DFT results

Crystal, Symmetry, Theory, Result
Ba2Cu4GaGe3, "P-4m2, tetragonal", r2SCAN, occupation n_4p per Ga atom 2.4; barycentre of the filled part of the Ga 4p band referenced to the Fermi energy -2.77 eV; occupation n_4s per Ge atom 1.6; barycentre of the filled part of the Ge 4s band referenced to the Fermi energy -8.24 eV; occupation n_4p per Ge atom 3.4; barycentre of the filled part of the Ge 4p band referenced to the Fermi energy -2.42 eV
Y2Au3InAl4, "P-4m2, tetragonal", r2SCAN, ρλ along the worst axis 29.7 ×10⁻¹⁶ Ω m²